First-principles data

HSE06 hybrid DFT gives PrZn3As3 (space group P63/mmc) (remark: 4f levels left out) a calculated minimum direct energy gap of 1.17 eV.
GW (G0W0 from r2SCAN) gives LiAsF₆·H₂O (space group Imma, orthorhombic) a calculated minimum direct energy gap of 10.48 eV, a renormalisation factor Z at the valence-band maximum of 0.84, a QP renormalization factor Z_CBM of 0.88, a calculated band gap with SOC of 10.49 eV and a calculated lowest direct energy gap with spin–orbit effects of 10.49 eV.
HSE06 hybrid DFT gives V₄O₃F₉ (space group P1, triclinic) a calculated minimum direct energy gap of 2.51 eV.
HSE06 hybrid DFT predicts that CeBr₂Cl (space group P2₁/m, monoclinic) has a calculated minimum direct energy gap of 4.45 eV.
HSE06 hybrid DFT predicts that SrPd(PO4)2 (space group C2/c) has a calculated minimum direct energy gap of 2.91 eV and a calculated band gap with SOC of 2.60 eV.
HSE06 hybrid DFT gives CaBiVO₅ (space group P1̄, triclinic) a calculated minimum direct energy gap of 4.07 eV, a calculated band gap with SOC of 3.90 eV and a calculated lowest direct energy gap with spin–orbit effects of 3.94 eV.
HSE06 hybrid DFT predicts that Zn₂NiIrO₆ (space group P2₁/c, monoclinic) has a calculated minimum direct energy gap of 1.43 eV.
HSE06 hybrid DFT predicts that C₂₀H₁₆MnN₆O₁₀ (space group P1̄, triclinic) has a calculated minimum direct energy gap of 3.45 eV.
HSE06 hybrid DFT gives LiSrLaO₃ (space group Pnma, orthorhombic) a calculated minimum direct energy gap of 4.83 eV and a calculated band gap with SOC of 4.82 eV.
r2SCAN+rVV10 gives RaSr₂P₂ (space group P3̄m1, trigonal) a calculated minimum direct energy gap of 1.69 eV and a calculated band gap with SOC of 1.66 eV.
HSE06 hybrid DFT gives Cs₃Na₃CdCl₈ (space group R3̄m, rhombohedral) a calculated minimum direct energy gap of 5.40 eV and a calculated band gap with SOC of 5.35 eV.
HSE06 hybrid DFT predicts that Cu₂PdCl₄ (space group I4/m, tetragonal) has a calculated minimum direct energy gap of 1.99 eV and a calculated band gap with SOC of 1.92 eV.